Gd-Mg-Au-In compound Gd3Mg2Au3In (space group Amm2) / DFT (r2SCAN) / per-atom electron population of the occupied In(5s) states: 1.3 / occupied In 5s band centre relative to EF: -5.71 eV / per-atom electron population of the occupied In(5p) states: 2.7 / occupied In 5p band centre relative to EF: -2.38 eV
Ba-Ag-Ga compound Ba2Ag2Ga3 (space group C2/m) / DFT (r2SCAN) / formation energy from the elements: -0.32 eV atom⁻¹
Ta5Nb4 (space group Fmmm) / DFT (r2SCAN) / mean atomic volume: 18.0 Å3/atom
Hf-Pt-Sn compound HfPt12Sn3 (space group P4/mmm) / DFT (r2SCAN) / ħω_p: 2.00 eV / vF,rms: 3.04 ×10⁵ m/s / λ × ρ0: 39.9 ×10⁻¹⁶ Ω m² / minimum plasma energy ħω_p: 1.72 eV / maximum plasma frequency: 2.12 eV / ρλ product along the best axis: 35.8 ×10⁻¹⁶ Ω m²